defect chalcopyrite Ga<sub>2</sub>Se<sub>4</sub>Zn
functional: DD-r2SCANH with spin-orbit coupling
excess of the least direct gap over the band gap by DD-r2SCANH: 0.00 eV

Ba<sub>2</sub>LaNbO<sub>6</sub> in C2/m
functional: DD-r2SCANH with spin-orbit coupling
excess of the least direct gap over the band gap by DD-r2SCANH: 0.11 eV

C<sub>4</sub>O<sub>4</sub>Sr in I4/mcm
functional: DD-r2SCANH with spin-orbit coupling
excess of the least direct gap over the band gap by DD-r2SCANH: 0.32 eV

CaO<sub>6</sub>SrTe<sub>2</sub> in P1
functional: DD-r2SCANH with spin-orbit coupling
excess of the least direct gap over the band gap by DD-r2SCANH: 0.08 eV

BaF<sub>6</sub>Ge in R-3m
functional: DD-r2SCANH with spin-orbit coupling
excess of the least direct gap over the band gap by DD-r2SCANH: 0.00 eV

rock-salt TlCl in Fm-3m
functional: DD-r2SCANH with spin-orbit coupling
excess of the least direct gap over the band gap by DD-r2SCANH: 0.00 eV

AsBa<sub>2</sub>Br in R-3m
functional: DD-r2SCANH with spin-orbit coupling
excess of the least direct gap over the band gap by DD-r2SCANH: 0.01 eV

P<sub>2</sub>Si<sub>3</sub> in Imma
functional: DD-r2SCANH
excess of the least direct gap over the band gap by DD-r2SCANH: 0.00 eV

BaKNbO<sub>4</sub> in Cm
functional: DD-r2SCANH with spin-orbit coupling
excess of the least direct gap over the band gap by DD-r2SCANH: 0.31 eV

hexagonal BN
functional: DD-r2SCANH
excess of the least direct gap over the band gap by DD-r2SCANH: 0.51 eV

BaO<sub>6</sub>RaSn<sub>2</sub> in Fm-3m
functional: DD-r2SCANH with spin-orbit coupling
excess of the least direct gap over the band gap by DD-r2SCANH: 0.00 eV

AsRbSe<sub>2</sub> in P-1
functional: DD-r2SCANH with spin-orbit coupling
excess of the least direct gap over the band gap by DD-r2SCANH: 0.20 eV

CaLa2SnO6 in P21/c
functional: DD-r2SCANH with spin-orbit coupling
excess of the least direct gap over the band gap by DD-r2SCANH: 0.24 eV

NNaSn in P6<sub>3</sub>mc
functional: DD-r2SCANH with spin-orbit coupling
excess of the least direct gap over the band gap by DD-r2SCANH: 0.40 eV

CaLaO(BO3) in R3
functional: DD-r2SCANH with spin-orbit coupling
excess of the least direct gap over the band gap by DD-r2SCANH: 0.02 eV

GaAlTe3 in Cc
functional: DD-r2SCANH with spin-orbit coupling
excess of the least direct gap over the band gap by DD-r2SCANH: 0.24 eV

inverse spinel Mg2TiO4 in Imma
functional: DD-r2SCANH
excess of the least direct gap over the band gap by DD-r2SCANH: 0.04 eV

Cl<sub>2</sub>K<sub>4</sub>S<sub>3</sub> in Pnma
functional: DD-r2SCANH
excess of the least direct gap over the band gap by DD-r2SCANH: 0.05 eV

Ga<sub>2</sub>InLuO<sub>6</sub> in Cm
functional: DD-r2SCANH with spin-orbit coupling
excess of the least direct gap over the band gap by DD-r2SCANH: 0.00 eV

K2NaAlAs2 in Ibam
functional: DD-r2SCANH with spin-orbit coupling
excess of the least direct gap over the band gap by DD-r2SCANH: 0.14 eV

B<sub>2</sub>BaHfO<sub>6</sub> in R-3
functional: DD-r2SCANH with spin-orbit coupling
excess of the least direct gap over the band gap by DD-r2SCANH: 0.00 eV

CaLi<sub>2</sub>O<sub>4</sub>Si in Cm
functional: DD-r2SCANH
excess of the least direct gap over the band gap by DD-r2SCANH: 0.10 eV

CsCuSe in Cmcm
functional: DD-r2SCANH with spin-orbit coupling
excess of the least direct gap over the band gap by DD-r2SCANH: 0.00 eV

BeO<sub>6</sub>V<sub>2</sub> in C2
functional: DD-r2SCANH
excess of the least direct gap over the band gap by DD-r2SCANH: 0.06 eV